At the r2SCAN level, neutral Ta_Ti (site 1 of 2) in tetragonal Ti5TaSb2 (space group P-4m2, #115) (32-atom cell) shows a density of states within about 0.4 eV of the Fermi energy of 1.270 states/eV per atom.